Computed values

Crystal & Space group & Functional & Result \\
\hline
CeRuCuP$_{2}$ & P4/nmm, No. 129 & r²SCAN & atomic volume 16.8 Å^3/atom \\
chromium nitride & I4/mmm, No. 139 & r²SCAN & net magnetization 0.39 μB/atom \\
TlCaI$_{3}$ & Cmcm, No. 63 & DD-RSH-CAM with spin-orbit coupling & theoretical smallest vertical gap relative to the band gap E$_{g}$, both from DD-RSH-CAM 0.08 eV \\
Li$_{2}$TcO$_{3}$ & C2/c, No. 15 & r²SCAN & atomic volume 8.9 Å^3/atom \\
ZrRhSn & P-62c & r²SCAN & enthalpy of formation -0.84 eV per atom \\
NbS$_{2}$Br$_{2}$ & C2/m, No. 12 & PBE & enthalpy of formation -0.87 eV per atom \\
Sr$_{3}$Cu$_{2}$Sc$_{2}$O$_{5}$S$_{2}$ & I4/mmm, No. 139 & r2SCAN+rVV10 & enthalpy of formation -2.70 eV per atom \\
K3Zn(NO3)Cl4 & Pnma & r2SCAN+rVV10 & G 9 GPa; Young's modulus of elasticity 24 GPa \\
Pd$_{2}$CuSn & P4/mmm, No. 123 & r²SCAN & atomic volume 15.3 Å^3/atom \\
SrCa$_{2}$MoO$_{6}$ & R3, No. 146 & an optimally tuned hybrid (PBE-based, with a spin-orbit correction) & theoretical difference between the minimum direct gap and the fundamental gap with the optimally tuned hybrid functional 0.02 eV \\
K$_{2}$RbBr$_{3}$ & #87 & r2SCAN+rVV10 & atomic volume 39.7 Å^3/atom \\
Ti2TaN3 & Immm & PBE & enthalpy of formation -1.46 eV per atom \\